Task: estimate the RPBE ΔSCF on r²SCAN+rVV10 geometries result for a C atom (in C13H17HfO; bonded to 3 H and O) of reacted Hf(MeCp)2Me(OMe) (split into C13H17HfO (on O) and CH3 (on Ru)) on (2×2)-O/Ru(0001) (0.25 ML, hcp hollow) (surface coverage 0.57 nm⁻²) (remark: not checked against measurements; other products may be lower).
Answer: core-level C 1s binding-energy shift (relative to C bonded to 3 H and O in gaseous Hf(MeCp)2Me(OMe), after adding the adsorbate-free surface's work function) -0.61 eV

Task: estimate the r2SCAN meta-GGA result for an O atom (bonded to 1 In and 2 Ga; 2.79 Å from the defect) at an O vacancy holding one H (charge +1; as H on metal; the missing O was bonded to 3 Ga; nearest metals Ga at 1.9 Å, Ga at 1.9 Å, Ga at 2.6 Å, In at 3.2 Å and Ga at 3.3 Å) in non-crystalline In-Ga oxide of metal composition In:Ga = 1:2 (remark: such values missed their lab check; a learned potential made the glass).
Answer: ¹⁷O quadrupole coupling C_Q (eQV_zz/h) 5.44 MHz and EFG tensor asymmetry 0.37

Task: estimate the r²SCAN+rVV10 result for the etch step (*NH)(*O)SiF2 + HF(g) + H2O(g) → (*NH)SiF3 + *OH + H2O(g) (HF breaking the Si-O back bond, with H2O as the proton's relay; once the site has reacted with 1 HF) on amorphous Si2N2O with 1.7 NH2, 3.4 OH and 3.4 NH per nm² (at the Si that starts bonded to F at 1.58, F at 1.60, O at 1.62 and N at 1.68 Å, whose 1.62 Å bond breaks, 1.18 nm² cell) (remark: one patch of a glass that a learned potential made; one site of one small amorphous model; the saddle covers only a later part of the step; the surface is metastable, as it has a lower form).
Answer: Si-F distance at the transition state (a bond that the reaction forms) 2.42 Å, transition-state O-H distance, shorter of the two bonds made 1.46 Å, O···H distance in the TS, longer of the two bonds that form 2.46 Å, scissile F–H bond length in the transition structure 0.99 Å, scissile O–H bond length in the transition structure 0.97 Å and scissile Si–O bond length in the transition structure 1.75 Å

Task: estimate the r2SCAN meta-GGA result for a Ga atom (bonded to 5 O; 2.83 Å from the defect) at interstitial H (charge +1; as a hydroxyl; nearest metals Zn at 2.4 Å, Ga at 2.5 Å, Ga at 2.8 Å, Ga at 2.8 Å and Ga at 2.9 Å) in non-crystalline Ga-Zn oxide of metal composition Ga:Zn = 2:1 (remark: not checked against measurements; a learned potential made the glass; includes a lasting rearrangement of the glass; without the cell's charged background, about 0.2 eV higher per unit of positive charge; with the core hole its sign may differ).
Answer: initial-state Ga 1s core-level shift (CLS) from the mean Ga binding energy in the defect-free film -0.06 eV and initial-state Ga 1s core-level binding energy shift relative to the same atom in the defect-free structure 0.04 eV